First-principles data

Within r2SCAN+rVV10, amorphous Si–B–O–N (36 at.% Si, 2.3 at.% B, 33.9 at.% O and 27.7 at.% N) (remark: a learned potential made the glass) is found to have a material density of 2.634 g cm⁻³, a Young's modulus of 145 GPa, a mean coordination of the cations of 3.91, a mean nearest-neighbour bond distance of 1.674 Å and a formation energy of -1.98 eV/atom.

amorphous Si74Ba20Zr6 oxide was studied in r2SCAN with HSE06's shift (remark: a learned potential made the glass), where its calculated Tauc gap energy ET equals 6.16 eV and its RI at 633 nm equals 1.584.

Within r2SCAN with HSE06's shift, amorphous Si–Al–B–O–N (21.7 at.% Si, 12.9 at.% Al, 7.1 at.% B, 28 at.% O and 30.3 at.% N) (remark: a learned potential made the glass) is found to have a calculated Tauc gap energy ET of 5.06 eV and a RI at 633 nm of 1.811.

Within r2SCAN+rVV10, amorphous Si–La–Ti–Y–O (17.7 at.% Si, 10.2 at.% La, 5.7 at.% Ti, 1.8 at.% Y and 64.7 at.% O) (remark: a learned potential made the glass) is found to have a material density of 4.036 g cm⁻³, a Young's modulus of 79.7 GPa, a mean coordination of the cations of 5.34, a mean nearest-neighbour bond distance of 2.085 Å and a formation energy of -3.33 eV/atom.

amorphous InGeTe (atomic ratio In:Ge:Te = 14:50:36) was studied in r2SCAN+rVV10 (remark: a learned potential made the glass), where its material density equals 5.610 g cm⁻³, its Young's modulus equals 40.3 GPa, its average atomic coordination equals 3.45, its mean nearest-neighbour bond distance equals 2.679 Å and its formation energy equals 0.000212 eV/atom.

amorphous SiAsSe (atomic ratio Si:As:Se = 45:6:49) was studied in r2SCAN with HSE06's shift (remark: a learned potential made the glass), where its RI at 1550 nm equals 2.492.

amorphous SiN₁.₂₂₂ (ρ = 2.654 g/cm³) was studied in r2SCAN (remark: a learned potential made the glass), where its zero-frequency dielectric constant equals 8.51.

amorphous WBN (atomic ratio W:B:N = 63:27:10) was studied in r2SCAN (remark: a learned potential made the glass), where its material density equals 15.81 g cm⁻³, its average atomic coordination equals 10.8, its mean nearest-neighbour bond distance equals 2.608 Å and its formation energy equals 0.0600 eV/atom.